According to r²SCAN on r²SCAN+rVV10 geometries, a C atom (in CH3; bonded to 3 H, and to Si of the surface) of reacted AlMe2Cl (split into CH3AlCl (on O) and CH3 (on Si)) on dried non-crystalline SiO₂ with strained, surface-exposed Si and free OH at an areal density of 1.4 nm⁻² (at a coverage of 0.69/nm²) (remark: one small patch, and a learned potential made the glass; the surface is metastable, as it has a lower form; other products may be lower) has a Bader effective charge of carbon in the ground state of -0.84 e, a Bader charge on core-ionised C, counting the hole's positive charge of -1.44 e and an adsorbate Bader electron gain in the core-hole state (overstates charge transfer) of 0.20.
At the r²SCAN+rVV10//rev-vdW-DF2 level, the loss of one H atom from adsorbed TiH(NH₂)F to the N/Ti-terminated TiN(100) surface, leaving Ti(NH₂)F* and H* (remark: this method puts whole depositions too far uphill) shows a Δ_rE for separately adsorbed species of 0.73 eV.
According to r²SCAN+rVV10, the 180° domain wall on (11-20) in wurtzite Al0.750Gd0.250N (the armchair inversion boundary, one random arrangement of 240 sites) has an Al mean bond length (domain interior) of 1.928 Å, a Gd mean bond length (domain interior) of 2.261 Å, a l_av(Al), domain wall of 1.923 Å and a l_av(Gd), domain wall of 2.265 Å.
According to harmonic transition-state theory on RPBE//rev-vdW-DF2, the elementary step CH₃C(CH)(CH₃)NH₂* + * → CH₃C(C)(CH₃)NH₂* + H* on Rh(111) has a log10 k_f(200 °C) in s⁻¹ of 9.8, a log10 k_f(300 °C) in s⁻¹ of 10.4, a log10 k_f(400 °C) in s⁻¹ of 10.8 and a base-10 logarithm of the per-site reverse rate constant in s⁻¹ at 300 °C and unit coverages of 7.6.
At the ωB97M-V/SMD//B3LYP-D4 level, the aqueous cleavage of the Ge-H bond of GeH(GeH3)2-H (a cluster model of germanium) by NH2O⁻ (3 further explicit waters, etchant at 1 mol/L, direct path with no adduct) (remark: this method missed its lab check; ωB97M-V's barriers for Ge and SiGe are far above those from measured etch rates) shows a gas-phase electronic component of the free-energy barrier at 25 °C of 36.8 kJ mol⁻¹, a contribution of implicit solvation to the free energy of activation at 25 °C of 44.0 kJ mol⁻¹, a ZPE contribution to ΔG‡ at 25 °C of -6.7 kJ mol⁻¹, a thermal enthalpy part of the Gibbs energy barrier at 25 °C of 2.6 kJ mol⁻¹ and an entropic contribution (−TΔS‡) to the Gibbs free energy of activation at 25 °C of 49.2 kJ mol⁻¹.
According to optB88-vdW//rev-vdW-DF2, adsorbed MoO₂F₂ on Mo(110) with preadsorbed B at 23.2 atoms/nm² (in-plane cell area 1.12 nm²) (remark: the same calculation in rev-vdW-DF2 missed its lab check on clean surfaces) has an energy of adsorption (negative = exothermic) of -0.49 eV.
According to r2SCAN meta-GGA, an O atom (neighbours Ga at 1.85 Å (which has 4 O), Zn at 1.95 Å (4 O), In at 2.09 Å (4 O); 3.35 Å from the defect) at an O vacancy (charge 0; the missing O was bonded to 1 In, 2 Ga and 1 Zn; nearest metals Ga at 1.6 Å, In at 1.6 Å, Zn at 1.9 Å, Ga at 3.2 Å and Ga at 3.2 Å) in amorphous mixed oxide of indium, gallium and zinc in the atomic proportions 1:2:1 (remark: not checked against measurements; a learned potential made the glass; includes a lasting rearrangement of the glass; with the core hole its sign may differ) has an initial-state O 1s core-level shift (CLS) from the mean O binding energy in the defect-free film of -0.55 eV and an initial-state ΔBE(O 1s) vs. the same atom without the defect of -0.56 eV.
According to HSE06 on r²SCAN geometries, an O atom (bonded to 3 In and 1 Zn; 2.99 Å from the defect) at interstitial H (charge +1; as a hydroxyl; nearest metals Zn at 2.5 Å, In at 2.5 Å, Ga at 2.6 Å, Zn at 2.7 Å and Zn at 3.0 Å) in amorphous mixed oxide of indium, gallium and zinc in the atomic proportions 5:1:6 (remark: such values missed their lab check; a learned potential made the glass; includes a lasting rearrangement of the glass) has an oxygen-17 quadrupolar coupling C_Q of -2.38 MHz.
According to rev-vdW-DF2//r²SCAN+rVV10, the reaction La(acac)2* + Cl* → La vacancy + LaCl(acac)2(g) at a top La atom (originally bonded to 8 Cl) on LaCl3(10-10) (1.96 nm² cell) (remark: not checked against measurements) has an etch product desorption energy of 4.10 eV.
According to RPBE ΔSCF on r²SCAN+rVV10 geometries, an F atom (in C4F5; bonded to C; F-C 1.33 Å) of reacted octafluorocyclobutane (split into F (on Ti), C4F5 (on Ti) and 2 × F (on Si and Ti)) on bare C54-TiSi2(001) (coverage 0.64 per nm²) (remark: its lab check passed, but had no case like this; the thin slab distorts; the surface is metastable, as it has a lower form; other products may be lower) has a F 1s binding energy (referenced to the Fermi level, calibrated to one measured line) of 687.04 eV.
According to ωB97X-D3(BJ), the transition state of the gas-phase oxygen transfer Ir(MeCp) + N2O → IrO(MeCp) + N2 (triplet pathway) has a magnitude of the imaginary vibrational frequency of 500 cm^-1, a r(Ir-N) for the shorter additional inter-reactant bond of 2.17 Å, an Ir–N Mayer bond order (shorter extra bond linking the reactants) of 0.49, a d(Ir–N) of the longer extra bond linking the two reactants of 2.49 Å, a Mayer BO (Ir-N, longer additional reactant–reactant bond) of 0.13 and a q_Hirshfeld (first reactant fragment) of 0.28 e.
According to PBEsol on r²SCAN+rVV10 geometries, a shorted capacitor of tetragonal (P4mm) BaTiO3 (001) between V(001) electrodes (17 cation planes thick, ending in BaO, bcc V strained to fit the film, abrupt single-domain model, polarity named as it started) (remark: not checked against measurements; the electrode is strained by up to 5.9%; the film lost most of its polarization as it relaxed; carriers spilled into the film in r2SCAN+rVV10, so barriers and fields reflect a pinned band edge, not the interface; rough, as the potential in the film isn't linear) has an E_z in the film (+z along the out-of-plane polarization) of -0.1 MV/cm.
According to ωB97M-V//ωB97X-D3(BJ), the process ReCl(g) + e⁻ → Re(g) + Cl⁺(g) + 2e⁻ (remark: not checked against measurements; includes a large, rough spin-orbit shift; a ground state's spin is unsure) has a thermodynamic energy threshold E_thr at 0 K of 16.36 eV.
According to RPBE//rev-vdW-DF2, dissociation of adsorbed MoO₂Br₂ into MoOBr₂* and O* on Si-terminated t-MoSi₂(112) (tetragonal) (remark: this method puts whole depositions too far uphill) has a Δ_rE for separately adsorbed species of -0.47 eV.
According to RPBE on rescaled r²SCAN geometries, a free-standing 0.77 nm thick (100) film of Ir (space group Fm-3m) (4 atomic layers, 300 K, current along [001]) (remark: not checked against measurements) has a ballistic electrical conductance per unit transverse length of 22.1 G₀/nm, a Sharvin conductance per unit area of 2.20 ×10¹⁵ S/m², a ballistic conductance per area normalized to the bulk value of 1.09 and an electrical conductivity normalized to the bulk value for the same constant relaxation time of 0.761.
At the scalar-relativistic r²SCAN level, an isolated He⁰–Xe⁰ atom pair (lowest-energy state found, classical scattering from the repulsive branch, He incident on Xe at rest, as a function of laboratory energy) (remark: this method missed its lab check on noble gases' repulsion below 80 eV) shows a nuclear stopping cross section at 103 eV of 12.1 eV Å², a nuclear stopping cross section at 309 eV of 17.8 eV Å², a nuclear stopping cross section at 1030 eV of 23.0 eV Å² and a nuclear stopping cross section at 3091 eV of 25.5 eV Å².